hybrid DFT (HSE06) run on Sc₅Fe intermetallic [C2/m], (1 0 0)-oriented surface, 10.2-Å-thick slab finished: DOS near EF (about ±0.2 eV) = 0.661 states/eV per atom
hybrid DFT (HSE06) run on La₇Ni₁₆ intermetallic [Fmm2], Co replacing Ni (6-fold site), substitution level 1/32 finished: substitution energy E_sub = 1.44 eV
hybrid DFT (HSE06) run on ordered Sn₀.₂Ge₀.₈S₀.₄Se₀.₆ [R3m], (112̄0)-oriented surface, 5.9-Å-thick slab (remark: doubtful: the cells may differ in a second way, such as a distortion that only some of them made, so their differences needn't come from the stated change) finished: electron affinity (EA) = 3.99 eV
DFT (r2SCAN) run on AuAg₂In intermetallic [I4/mmm] finished: cell parameter a = 4.112 Å, lattice constant c = 8.687 Å, ρ = 11.93 g/cc, mean nearest-neighbour distance = 2.907 Å, minimum nearest-neighbour distance = 2.907 Å
optB88-vdW run on Sc₃AsTe [P2₁/m], Bi replacing Sc (12-fold site), substitution level 1/18 (remark: doubtful: it includes the strain energy of another functional's geometry) finished: substitution energy E_sub = 0.69 eV
DFT-PBEsol run on Hf2AlB6, (10-10) film, about 9 Å thick ({11-20} on the underlying hexagonal axes), with Ti for the outermost Hf finished: DOS near EF (about ±0.2 eV) = 0.448 states/eV per atom
DFT-PBEsol run on Au₃Ga₂Al intermetallic [Pmmn], (0 0 1)-oriented surface, 10.5-Å-thick slab finished: work function Φ = 4.25 eV
DFT-PBEsol run on Zr₂Sn intermetallic [P4/nmm] finished: softest optical mode frequency at q = 0 (negative if unstable) = 77.46 cm⁻¹
DFT-PBEsol run on NaCoNi₂O₆ (sodium cobalt nickel oxide) [C2/m], N replacing O (site 1 of 2), substitution level 1/30 finished: substitution energy E_sub = 3.14 eV
HSE06+D3 run on YHBrI [P63mc], sheet, 3 layers finished: energy of cleavage = 0.18 J m-2
rVV10 run on Hf₄VS₈Se₂ [Cm], nanosheet, 1-layer-thick film finished: computed bandgap = 0.00 eV
hybrid DFT (HSE06) run on WRhPt₁₄ intermetallic [P4/mmm], neutral antisite W on the Pt sublattice (site 4 of 5), supercell of 32 atoms finished: DOS near EF (about ±0.4 eV) = 0.715 states/eV per atom
optB88-vdW run on Nb9Pd26Ge [I4/mmm] finished: DOS near EF (about ±0.4 eV) = 0.520 states/eV per atom
r2SCAN+D3(BJ) run on ordered SiS₁.₅Se₀.₅ [Cm] finished: E_f = -0.74 eV per atom
GW (G₀W₀@PBE) run on HgAsP [R3m], (112̄0)-oriented surface, 5.1-Å-thick slab finished: computed lowest direct bandgap = 1.986 eV
N12 run on OsTe2 [Pnnm], (010) surface, 12.8 Å film finished: surface energy γ = 1.08 J m-2
hybrid DFT (HSE06) run on InAl₂As₂Sb [I4̄m2], (1 0 0)-oriented surface, 8.5-Å-thick slab finished: mean nearest-neighbour distance = 2.524 Å, extent of the slab's atomic coordinates along the surface normal = 6.899 Å, minimum nearest-neighbour distance = 2.428 Å
MACE-MPA-0 (machine-learned potential) run on W₂NiIr₃Co₂ intermetallic [Pm] finished: bulk modulus K = 332 GPa
optB88-vdW run on OsAl [Pm-3m], (110) surface, 12.7 Å film finished: DOS near EF (about ±0.2 eV) = 0.895 states/eV per atom
DFT (r2SCAN) run on Pd7Cu [Fm-3m], neutral Pd vacancy (next to 2 Cu and 10 Pd), 32-atom cell (remark: doubtful) finished: DOS near EF (about ±0.4 eV) = 1.330 states/eV per atom
DFT-PBEsol run on ZrNiBi [F-43m], (110) surface, 11.0 Å film finished: DOS near EF (about ±0.2 eV) = 0.535 states/eV per atom
DFT (r2SCAN) run on CdZn₂STe₂ [Imm2] finished: E_f = -0.64 eV per atom
DFT (r2SCAN) run on Ir₃Rh₅ intermetallic [P4/mmm] finished: E_f = -0.02 eV per atom
DFT (r2SCAN) run on InZnBr3 [P1], Au substituting for Zn (site 1 of 2), 1 in 6 (remark: doubtful: it includes the strain energy of another functional's geometry) finished: substitution energy E_sub = 2.59 eV